La2Au4CdGe in R-3m | DFT (PBEsol) | atomic volume 22.1 A^3/atom
Mg3CdCu4O8 in Amm2 | SevenNet-0 (machine-learned potential) (remark: without LO-TO splitting) | highest Γ-point phonon frequency 557 1/cm